At the DFT-r2SCAN level, NdAlO₃ (R3̄c, No. 167) shows a phonon free energy F_ph(50 K) of 72 meV per atom, a phonon free energy F_ph(100 K) of 71 meV per atom, a phonon free energy F_ph(200 K) of 63 meV per atom, a phonon free energy F_ph(298 K) of 48 meV per atom, a phonon free energy F_ph(600 K) of -31 meV per atom and a phonon free energy F_ph(1000 K) of -191 meV per atom. At the DFT-r2SCAN level, hexagonal YGaO₃ (P6₃cm, No. 185) shows a phonon free energy F_ph(50 K) of 65 meV per atom, a phonon free energy F_ph(100 K) of 64 meV per atom, a phonon free energy F_ph(200 K) of 56 meV per atom, a phonon free energy F_ph(298 K) of 40 meV per atom, a phonon free energy F_ph(600 K) of -43 meV per atom and a phonon free energy F_ph(1000 K) of -210 meV per atom. At the r²SCAN+U level, FePdSbO6 (P-31c) shows a phonon free energy F_ph(50 K) of 74 meV per atom, a phonon free energy F_ph(100 K) of 73 meV per atom, a phonon free energy F_ph(200 K) of 66 meV per atom, a phonon free energy F_ph(298 K) of 53 meV per atom, a phonon free energy F_ph(600 K) of -22 meV per atom and a phonon free energy F_ph(1000 K) of -176 meV per atom. According to r²SCAN+U+rVV10, Rb3MnCl5 (I4/mcm) has a phonon free energy F_ph(50 K) of 20 meV per atom, a phonon free energy F_ph(100 K) of 12 meV per atom, a phonon free energy F_ph(200 K) of -17 meV per atom, a phonon free energy F_ph(298 K) of -58 meV per atom, a phonon free energy F_ph(600 K) of -228 meV per atom and a phonon free energy F_ph(1000 K) of -513 meV per atom. At the r²SCAN+rVV10 level, K₅CuPoO₂ (P4/mmm, No. 123) shows a phonon free energy F_ph(50 K) of 30 meV per atom, a phonon free energy F_ph(100 K) of 24 meV per atom, a phonon free energy F_ph(200 K) of 0.0 meV per atom, a phonon free energy F_ph(298 K) of -34 meV per atom, a phonon free energy F_ph(600 K) of -183 meV per atom and a phonon free energy F_ph(1000 K) of -439 meV per atom. At the DFT-r2SCAN level, KNa₂BN₂ (I4/mmm, No. 139) shows a phonon free energy F_ph(50 K) of 69 meV per atom, a phonon free energy F_ph(100 K) of 66 meV per atom, a phonon free energy F_ph(200 K) of 53 meV per atom, a phonon free energy F_ph(298 K) of 32 meV per atom, a phonon free energy F_ph(600 K) of -69 meV per atom and a phonon free energy F_ph(1000 K) of -258 meV per atom. According to DFT-r2SCAN, MgZn₃Se₄ (P4̄3m, No. 215) has a phonon free energy F_ph(50 K) of 30 meV per atom, a phonon free energy F_ph(100 K) of 25 meV per atom, a phonon free energy F_ph(200 K) of 4 meV per atom, a phonon free energy F_ph(298 K) of -27 meV per atom, a phonon free energy F_ph(600 K) of -166 meV per atom and a phonon free energy F_ph(1000 K) of -411 meV per atom. According to r²SCAN+rVV10, Bi₃InS₆ (R3m, No. 160) has a phonon free energy F_ph(50 K) of 28 meV per atom, a phonon free energy F_ph(100 K) of 22 meV per atom, a phonon free energy F_ph(200 K) of -1 meV per atom, a phonon free energy F_ph(298 K) of -34 meV per atom, a phonon free energy F_ph(600 K) of -181 meV per atom and a phonon free energy F_ph(1000 K) of -435 meV per atom. According to r²SCAN+rVV10, LiOH·H2O (C2/m) has a phonon free energy F_ph(50 K) of 191 meV per atom, a phonon free energy F_ph(100 K) of 190 meV per atom, a phonon free energy F_ph(200 K) of 186 meV per atom, a phonon free energy F_ph(298 K) of 176 meV per atom, a phonon free energy F_ph(600 K) of 124 meV per atom and a phonon free energy F_ph(1000 K) of 14 meV per atom. According to DFT-r2SCAN, ZnPtTeO₆ (P4₂nm, No. 102) has a phonon free energy F_ph(50 K) of 72 meV per atom, a phonon free energy F_ph(100 K) of 71 meV per atom, a phonon free energy F_ph(200 K) of 63 meV per atom, a phonon free energy F_ph(298 K) of 49 meV per atom, a phonon free energy F_ph(600 K) of -31 meV per atom and a phonon free energy F_ph(1000 K) of -192 meV per atom. At the r²SCAN+rVV10 level, La2NI3 (C2/m) shows a phonon free energy F_ph(50 K) of 25 meV per atom, a phonon free energy F_ph(100 K) of 18 meV per atom, a phonon free energy F_ph(200 K) of -8 meV per atom, a phonon free energy F_ph(298 K) of -46 meV per atom, a phonon free energy F_ph(600 K) of -205 meV per atom and a phonon free energy F_ph(1000 K) of -475 meV per atom. According to DFT-r2SCAN, BaAlGeF (P4/nmm, No. 129) has a phonon free energy F_ph(50 K) of 33 meV per atom, a phonon free energy F_ph(100 K) of 29 meV per atom, a phonon free energy F_ph(200 K) of 11 meV per atom, a phonon free energy F_ph(298 K) of -18 meV per atom, a phonon free energy F_ph(600 K) of -150 meV per atom and a phonon free energy F_ph(1000 K) of -383 meV per atom. At the DFT-r2SCAN level, ZnTeO₄ (P2/c, No. 13) shows a phonon free energy F_ph(50 K) of 71 meV per atom, a phonon free energy F_ph(100 K) of 69 meV per atom, a phonon free energy F_ph(200 K) of 61 meV per atom, a phonon free energy F_ph(298 K) of 46 meV per atom, a phonon free energy F_ph(600 K) of -36 meV per atom and a phonon free energy F_ph(1000 K) of -200 meV per atom. According to r²SCAN+rVV10, NiPdS₄ (C2/c, No. 15) has a phonon free energy F_ph(50 K) of 46 meV per atom, a phonon free energy F_ph(100 K) of 43 meV per atom, a phonon free energy F_ph(200 K) of 29 meV per atom, a phonon free energy F_ph(298 K) of 6 meV per atom, a phonon free energy F_ph(600 K) of -105 meV per atom and a phonon free energy F_ph(1000 K) of -311 meV per atom. At the DFT-r2SCAN level, Li₄PbO₄ (Cmcm, No. 63) shows a phonon free energy F_ph(50 K) of 71 meV per atom, a phonon free energy F_ph(100 K) of 70 meV per atom, a phonon free energy F_ph(200 K) of 63 meV per atom, a phonon free energy F_ph(298 K) of 49 meV per atom, a phonon free energy F_ph(600 K) of -29 meV per atom and a phonon free energy F_ph(1000 K) of -187 meV per atom. At the r²SCAN+U level, K₂TiF₅ (Pnma, No. 62) shows a phonon free energy F_ph(50 K) of 43 meV per atom, a phonon free energy F_ph(100 K) of 39 meV per atom, a phonon free energy F_ph(200 K) of 23 meV per atom, a phonon free energy F_ph(298 K) of -2 meV per atom, a phonon free energy F_ph(600 K) of -121 meV per atom and a phonon free energy F_ph(1000 K) of -337 meV per atom. At the r²SCAN+rVV10 level, AgHg₂AlTe₄ (I4̄2m, No. 121) shows a phonon free energy F_ph(50 K) of 18 meV per atom, a phonon free energy F_ph(100 K) of 9 meV per atom, a phonon free energy F_ph(200 K) of -24 meV per atom, a phonon free energy F_ph(298 K) of -68 meV per atom, a phonon free energy F_ph(600 K) of -248 meV per atom and a phonon free energy F_ph(1000 K) of -546 meV per atom. According to DFT-r2SCAN, LaNb(PO₄)₂(SO₄) (Cc, No. 9) has a phonon free energy F_ph(50 K) of 90 meV per atom, a phonon free energy F_ph(100 K) of 88 meV per atom, a phonon free energy F_ph(200 K) of 78 meV per atom, a phonon free energy F_ph(298 K) of 62 meV per atom, a phonon free energy F_ph(600 K) of -18 meV per atom and a phonon free energy F_ph(1000 K) of -177 meV per atom. According to DFT-r2SCAN, Ag2MgSnS4 (P-42m) has a phonon free energy F_ph(50 K) of 33 meV per atom, a phonon free energy F_ph(100 K) of 28 meV per atom, a phonon free energy F_ph(200 K) of 6 meV per atom, a phonon free energy F_ph(298 K) of -26 meV per atom, a phonon free energy F_ph(600 K) of -167 meV per atom and a phonon free energy F_ph(1000 K) of -412 meV per atom. According to r²SCAN+U, NiV₃O₈ (P1, No. 1) has a phonon free energy F_ph(50 K) of 74 meV per atom, a phonon free energy F_ph(100 K) of 73 meV per atom, a phonon free energy F_ph(200 K) of 66 meV per atom, a phonon free energy F_ph(298 K) of 52 meV per atom, a phonon free energy F_ph(600 K) of -25 meV per atom and a phonon free energy F_ph(1000 K) of -182 meV per atom. According to DFT-r2SCAN, IrCuAl₂ (Cmme, No. 67) has a phonon free energy F_ph(50 K) of 42 meV per atom, a phonon free energy F_ph(100 K) of 40 meV per atom, a phonon free energy F_ph(200 K) of 26 meV per atom, a phonon free energy F_ph(298 K) of 3 meV per atom, a phonon free energy F_ph(600 K) of -109 meV per atom and a phonon free energy F_ph(1000 K) of -317 meV per atom. At the r²SCAN+rVV10 level, Ba2Ag2HfSe5 (C2/m) shows a phonon free energy F_ph(50 K) of 19 meV per atom, a phonon free energy F_ph(100 K) of 11 meV per atom, a phonon free energy F_ph(200 K) of -17 meV per atom, a phonon free energy F_ph(298 K) of -58 meV per atom, a phonon free energy F_ph(600 K) of -227 meV per atom and a phonon free energy F_ph(1000 K) of -511 meV per atom. At the r²SCAN+U level, MnVP₂O₇ (C2, No. 5) shows a phonon free energy F_ph(50 K) of 90 meV per atom, a phonon free energy F_ph(100 K) of 89 meV per atom, a phonon free energy F_ph(200 K) of 81 meV per atom, a phonon free energy F_ph(298 K) of 67 meV per atom, a phonon free energy F_ph(600 K) of -7 meV per atom and a phonon free energy F_ph(1000 K) of -157 meV per atom. At the r²SCAN+rVV10 level, CaHAsO4·2H2O (Cc) shows a phonon free energy F_ph(50 K) of 163 meV per atom, a phonon free energy F_ph(100 K) of 162 meV per atom, a phonon free energy F_ph(200 K) of 155 meV per atom, a phonon free energy F_ph(298 K) of 142 meV per atom, a phonon free energy F_ph(600 K) of 77 meV per atom and a phonon free energy F_ph(1000 K) of -55 meV per atom.